Calculated properties

orthorhombic SrPdPt (space group Imma), (1,1) superlattice by GGA-PBE => density of states within about 0.4 eV of the Fermi energy 0.515 states/eV per atom
InGaSeTe, sheet, two layers, parallel, Se over Ga by HSE06@PBE (remark: doubtful) => IP 5.14 eV
WSTe, two-dimensional crystal, two monolayers stacked with a 180° twist, sulfur above tungsten by r²SCAN (remark: doubtful: the gap is so narrow that the bands may be crossed or inverted) => calculated minimum direct band gap 0.417 eV
zinc-blende gallium phosphide (space group F-43m) by GGA-PBE => a 5.504 Å, crystal density 4.012 g cm⁻³, nearest-neighbor distance averaged over all atoms 2.383 Å, mean bond length at the P site for 4-fold coordination 2.383 Å; vs experiment: a = 5.45 Å (zincblende, table headed low temperature), density = 4.14 g/cm³ (zincblende, 300 K)